formula	case	theory	remark	¹⁷O quadrupole coupling constant (C_Q) [MHz]
amorphous-phase InGaZnO4	O atom (bonded to 1 In and 2 Ga; 2.88 Å from the defect) at an O vacancy holding two H (charge 0; as two H on metals; the missing O was bonded to 3 In and 1 Ga; nearest metals Ga at 1.7 Å, In at 2.1 Å, In at 2.3 Å, In at 2.6 Å and Zn at 3.4 Å)	HSE06 on r²SCAN geometries	such values missed their lab check; a learned potential made the glass	4.67
amorphous In-Ga-Zn-O (In:Ga:Zn = 1:3:2)	O atom (bonded to 2 Ga and 1 Zn; 3.81 Å from the defect) (the lower in coupling of 2 such) at an O vacancy holding one H (charge -1; as H on metal; the missing O was bonded to 3 Ga; nearest metals Ga at 1.4 Å, In at 2.1 Å, Zn at 2.4 Å, Ga at 3.3 Å and Ga at 3.4 Å)	LAK on r²SCAN geometries	such values missed their lab check; a learned potential made the glass; metals trap two of the electrons, and in HSE06 such forms are almost never as stable as charge +1	-5.95